Simulation summary

At the transition-state theory on r²SCAN+rVV10 level, tetrakis(dimethylamido)hafnium adsorbed on a full inhibitor layer of (dimethylamino)trimethylsilane (bound by SiMe3(NMe2) → SiC3H9* + C2H6N*; 1.2 per nm²), less one molecule per cell, on W(110), with half a layer of O in threefold hollows (2×1) (1.70 nm² cell, gas at 10 Pa) (remark: not checked against measurements; with estimated vibrations) shows a log10 of the equilibrium fractional coverage of the molecular (non-dissociated) precursor state at 250 °C, ignoring its reactions of 0.0.
According to transition-state theory on optB88-vdW//r²SCAN+rVV10, the reaction HfCl4 → HfCl3* + Cl* at a full inhibitor layer of CF3C2H4SH (bound by CF3C2H4SH + OH* → C3H4SF3* + H2O; 3.3 per nm²) on a-HfO2 with a surface OH coverage of 6.7 per nm² (1.19 nm² cell, gas at 10 Pa) (remark: not checked against measurements; from a constrained structure, not a true saddle; one patch of a glass that a learned potential made; the top may be a constrained point on the way into the layer; with estimated vibrations) has a log10(k/s⁻¹) from the adsorbed state at 250 °C of 5.3.
At the r²SCAN+rVV10 level, the reaction OH* + Si(OH)(OtBu)3 → C12H27O4Si* + H2O (Si(OH)(OtBu)3 = tris(tert-butoxy)(hydroxy)silane) at a full inhibitor layer of (dimethylamino)trimethylsilane (bound by SiMe3(NMe2) + H* → SiC3H9* + C2H7N; 2.8 per nm²) on amorphous SiO2 with 4.1 OH per nm² (1.45 nm² cell) (remark: one patch of a glass that a learned potential made; the slab has a lower form) shows a transition-state Bader charge of the reacting Si atom of 3.33 e and a transition-state Bader charge of the reacting H atom of 0.66 e.
At the r²SCAN+rVV10 level, the reaction Si-H* + MoO2(acac)2 → Si-MoO2(acac)* + Hacac (MoO2(acac)2 = bis(acetylacetonato)dioxomolybdenum) on Si(100)-2×1:H, with a single H on every dimer atom (2.36 nm² cell) shows a d_TS(H–O) of the bond formed in the reaction of 1.20 Å, a d_TS(Mo–Si) of the bond formed in the reaction of 3.14 Å, a Si–H separation at the saddle point for the bond that breaks of 1.84 Å and a lower limit on the imaginary-mode wavenumber at the TS of 1041 cm-1.
At the transition-state theory on rev-vdW-DF2//r²SCAN+rVV10 level, the reaction HfCl4 → HfCl3* + Cl* at a full inhibitor layer of thiophene (bound by thiophene → C4H3S* + ½ H2; 4.7 per nm²), less one molecule per cell, on bare Cu(111) (1.48 nm² cell, gas at 10 Pa) (remark: not checked against measurements; an unconfirmed saddle; the inhibitors move aside, over an unknown barrier; with estimated vibrations) shows an Arrhenius activation energy for reaction from the adsorbed state (250 °C) of 0.18 eV, a log10(k/s⁻¹) from the adsorbed state at 250 °C of 11.4, a log10 of the backward rate constant (s⁻¹) at 250 °C of 11.9 and a log10 of the forward rate per site in s⁻¹ at 250 °C, ignoring the reverse reaction of 1.0.
According to r²SCAN+rVV10, (1,3-cyclohexadiene)(p-cymene)ruthenium adsorbed on amorphous MoO3, OH coverage 4.1 nm⁻² (native MoOx model) (1.46 nm² cell) (remark: one patch of a glass that a learned potential made) has a change in the surface-normal dipole moment per cell on adsorption, positive if its positive end is on the vacuum side of 1.83 e Å, a zero-point energy correction to the adsorption energy of 0.11 eV and a molar entropy of adsorption (harmonic) at 250 °C and 1 bar of -208 J/(mol K).
At the optB88-vdW//r²SCAN+rVV10 level, the reaction MoO2Cl2 → MoO2Cl2* (between the inhibitors) at a full inhibitor layer of butylsilane (bound by SiH3(nBu) → SiC4H11* + ½ H2; 5.6 per nm²) on TiN (100), bare (1.78 nm² cell) (remark: not checked against measurements; the reference layer relaxed to a lower form) shows a reaction energy to the adsorbed products, relative to the separated reactants of -3.43 eV.
At the r²SCAN+rVV10 level, the reaction Cu(dmap)2 → C10H23CuN2O2* + H* (by C-H scission; Cu(dmap)2 = bis(1-dimethylamino-2-propoxo)copper) on bare Ru(0001) (1.57 nm² cell) (remark: this method missed its lab check on barriers; other bonds change too; the adsorbed molecule has a nearly broken bond) shows a reaction barrier from the adsorbed state of 0.70 eV.
At the transition-state theory on r²SCAN+rVV10 level, H2O adsorbed on a full inhibitor layer of butanoic acid (bound by nPrCOOH + NH2* → C4H7O2* + NH3; 4.3 per nm²) on amorphous Si3N4 with 4.3 NH2 and 4.3 NH per nm² (1.16 nm² cell, gas at 10 Pa) (remark: this method missed its lab check on layers' densities and losses; one patch of a glass that a learned potential made; the slab has a lower form) shows a log10 of the equilibrium fractional coverage of the molecular (non-dissociated) precursor state at 250 °C, ignoring its reactions of -5.5.
At the optB88-vdW//r²SCAN+rVV10 level, the reaction MoO2Cl2 → MoOCl2* + O* at a full inhibitor layer of aniline (bound by aniline → C6H6N* + ½ H2; 4.3 per nm²) on bare NiAl(110) (0.92 nm² cell) (remark: not checked against measurements; the inhibitors move aside, over an unknown barrier) shows a reaction energy to the adsorbed products, relative to the separated reactants of -1.18 eV.
At the rev-vdW-DF2//r²SCAN+rVV10 level, tricarbonyl(trimethylenemethane)ruthenium adsorbed on a full inhibitor layer of butylphosphonic acid (bound by BuPO3H2 → PC4H10O3* + ½ H2; 4.8 per nm²) on bare Pt(111) (1.67 nm² cell) (remark: not checked against measurements) shows an adsorption energy for molecular (undissociated) adsorption, negative if favourable of -0.30 eV.
According to RPBE//r²SCAN+rVV10, MoOCl4 adsorbed on clean c-TaN(100), distorted (1.54 nm² cell) (remark: not checked against measurements; a bond of the adsorbed molecule is much longer than in the gas; a structure isn't fully relaxed; its electronic state is in doubt; the ideal slab's distortion is peculiar to this cell) has an adsorption energy for molecular (undissociated) adsorption, negative if favourable of -4.83 eV.